Calculated properties

AuCuGa2O4 [#187]
functional: r²SCAN
calculated widest gap near the Fermi level: 0.683 eV
calculated gap between filled and empty levels: 0.683 eV

Cd2ZnS3 [P63mc], Al substituting for Zn, 1 in 6
functional: r²SCAN
substitution energy: 0.61 eV

6H-zinc sulfide [#186], neutral Zn vacancy (V_Zn) (site 1 of 3), 36-atom cell
functional: PBEsol
calculated widest gap near the Fermi level: 1.886 eV
calculated gap between filled and empty levels: 0.000 eV
observed: undoped ZnS (6H, P63mc): band gap 3.84 eV

AgS4ScSn [#74], S-site Cl (Cl_S) (next to 1 Ag, 1 Sc and 2 Sn), 1 in 16
functional: r2SCAN+SOC
remark: doubtful: it includes the strain energy of another functional's geometry
substitution energy: -0.53 eV

Ba2HgPSb [P21/m], (010) surface, 11.7 Å film
functional: r2SCAN+SOC
remark: doubtful: it includes the strain energy of another functional's geometry
surface energy: 0.66 J/m2

CsSbF4 [C2], (100) surface, 15.1 Å film
functional: LDA
ionization energy: 6.87 eV

GaPt12Y3 [#123]
functional: r²SCAN
density of states within about 0.4 eV of the Fermi level: 0.605 states/eV per atom

C7Hf5Ti2 [#12]
functional: PBEsol
density of states within about 0.4 eV of the Fermi level: 0.156 states/eV per atom

cobalt phosphosulfide(010) surface [#31], 8.7 Å film
functional: r²SCAN
mean distance to the nearest neighbour: 2.146 Å
distance between the film's outermost nuclei: 8.385 Å
shortest distance between two atoms: 2.097 Å

CsKC2 [Pnma], (010) surface, 11.7 Å film
functional: PBEsol
electron affinity: 0.78 eV

As3BiPd4 [#44]
functional: r2SCAN+SOC
density of states within about 0.2 eV of the Fermi level: 0.419 states/eV per atom

Zr3Mn2Au [P4/mmm]
functional: PBEsol
elastic constant C33: 217.4 GPa
elastic constant C44: 7.41 GPa
Poisson's ratio (Hill average): 0.422

trirutile zinc tantalate, Zn-site Mo (Mo_Zn), 1 in 4
functional: r²SCAN
substitution energy: 1.41 eV

S5SeSn3 [#8]
functional: PET-MAD-S 1.6+D3(BJ) (machine-learned potential)
energy of formation: -0.57 eV/atom

F6OsZn [#148], Os-site Ta (Ta_Os), 1 in 4
functional: r²SCAN
density of states within about 0.4 eV of the Fermi level: 0.198 states/eV per atom
spin polarisation near the Fermi level: -97.57 %
net spin moment of the cell: 5 μB
largest spin moment on one atom: 1.015 μB

Ba2MgGa4Al3 [C222], Pb substituting for Ga (site 3 of 3), 1 in 12
functional: HSE06
density of states within about 0.4 eV of the Fermi level: 0.235 states/eV per atom